{"compound": "ordered K0.4Na0.6Br", "space_group": "I4/mmm", "method": "DFT-r2SCAN", "low-frequency dielectric constant": 8.1}
{"compound": "GaAl2As3", "space_group": "P3m1", "method": "DFT-PBEsol", "remark": "doubtful", "low-frequency dielectric constant": 12.8}
{"compound": "defect chalcopyrite CdIn2Te4", "method": "DFT-PBEsol", "remark": "doubtful", "low-frequency dielectric constant": 13.4}
{"compound": "TiSiO4", "space_group": "Cmmm", "experimental value": "Ti0.5Si0.5O2 (alloy): static permittivity = 23 (sol-gel film calcined at 600 C, 0.5 kHz to 13 MHz, approximate)", "method": "DFT-PBEsol", "remark": "doubtful", "low-frequency dielectric constant": 103.1}
{"compound": "PbSiC2", "space_group": "P3m1", "method": "DFT-PBEsol", "remark": "doubtful", "low-frequency dielectric constant": 14.9}
{"compound": "BiSeCl", "space_group": "Pnma", "system": "at 4.5 GPa", "method": "DFT-PBE", "low-frequency dielectric constant": 24.1}
{"compound": "rhombohedral LaAlO3", "space_group": "R-3c", "system": "at 12 GPa", "experimental value": "LaAlO3 (rhombohedral, R-3c) at ambient pressure: static permittivity = 23.7 (polycrystal, orientational average, capacitance)", "method": "DFT-PBEsol", "low-frequency dielectric constant": 22.3}
{"compound": "BSbO4", "space_group": "I41/amd", "method": "DFT-PBEsol", "low-frequency dielectric constant": 12.1}
{"compound": "SrReH9", "space_group": "P6_3/mmc", "method": "DFT-PBE", "low-frequency dielectric constant": 14.9}
{"compound": "hexagonal La2O3", "experimental value": "static permittivity = 30 (hexagonal)", "method": "DFT-PBE", "low-frequency dielectric constant": 30.8}
{"compound": "ordered WSe0.5Te1.5", "space_group": "P3m1", "system": "-2.4% biaxial strain in the (0001) plane, other dimensions held", "method": "PBE+D3(BJ)", "remark": "doubtful", "low-frequency dielectric constant": 17.8}
{"compound": "ordered Mg0.5Zn0.5O", "space_group": "Pmc2_1", "system": "+3% uniaxial strain along [100]", "method": "DFT-PBEsol", "low-frequency dielectric constant": 7.8}
{"compound": "InAl2P3", "space_group": "P3m1", "method": "DFT (LDA)", "low-frequency dielectric constant": 11.4}
{"compound": "ordered ZnS0.75Se0.25", "space_group": "Pm", "method": "DFT-PBEsol", "low-frequency dielectric constant": 9.2}
{"compound": "ordered Cs0.5Na0.5Cl", "space_group": "R-3m", "method": "DFT-PBE", "low-frequency dielectric constant": 7.8}
{"compound": "CsO3Cl", "space_group": "R3m", "system": "+1.5% biaxial strain in the (11-20) plane", "method": "DFT-PBE", "low-frequency dielectric constant": 6.8}